* the gas-phase dissociation CoF(CO)2⁺ → CoF(CO)⁺ + CO: ωB97M-V//ωB97X-D3(BJ) (remark: not checked against measurements) dissociation energy at 0 K 1.16 eV
* gas-phase dissociation Si(iPr)F2⁺ → Si(iPr)F⁺ + F: ωB97M-V//ωB97X-D3(BJ) (remark: not checked against measurements) dissociation energy at 0 K 6.03 eV
* gas-phase dissociation Rh(hfac)(C2H4)⁺ → Rh(C2H4)⁺ + hfac, hfac: hexafluoroacetylacetonato: ωB97M-V//ωB97X-D3(BJ) (remark: not checked against measurements) dissociation energy at 0 K 2.82 eV
* the gas-phase dissociation Fe(CO)(NO)2⁺ → Fe(CO)(NO)⁺ + NO: ωB97M-V//ωB97X-D3(BJ) (remark: not checked against measurements; spin-contaminated; a ground state's spin is unsure) dissociation energy at 0 K 1.21 eV
* gas-phase dissociation AlCl(SMe)⁻ → Al(SMe)⁻ + Cl: ωB97M-V//ωB97X-D3(BJ) (remark: not checked against measurements) dissociation energy at 0 K 5.17 eV
* gas-phase dissociation GeF4(NCMe)⁺ (in loosely held pieces) → GeF3(NCMe) + F⁺, NCMe: acetonitrile: ωB97M-V//ωB97X-D3(BJ) (remark: not checked against measurements) dissociation energy at 0 K 10.77 eV
* the gas-phase dissociation nPrCOOH⁺ (rearranged) → CH3CH2CH2CO2 + H⁺, parent molecule: butyric acid: ωB97M-V//ωB97X-D3(BJ) (remark: not checked against measurements) dissociation energy at 0 K 8.82 eV
* gas-phase dissociation InH3(OH2)⁺ (in loosely held pieces) → InH2(OH2) + H⁺: ωB97M-V//ωB97X-D3(BJ) (remark: not checked against measurements) dissociation energy at 0 K 7.73 eV